Computed values

Crystal, Space group, Functional, Calculated bandgap [eV]
InAl2Sb3, Cc, r²SCAN+rVV10, 1.33